Computed values

Q: What does DFT-r2SCAN give for V7W3Si6 in P-62m?
A: The smallest principal value of the plasma frequency tensor is 2.39 eV, the max. eigenvalue of the ω<sub>p</sub> tensor is 2.64 eV, the r.m.s. velocity on the Fermi surface is 2.59 10⁵ m/s, the resistivity–MFP product is 22.4 10⁻¹⁶ Ω m², the resistivity × electron MFP, best axis is 21.4 10⁻¹⁶ Ω m² and the ρ × λ (worst-case axis) is 22.9 10⁻¹⁶ Ω m².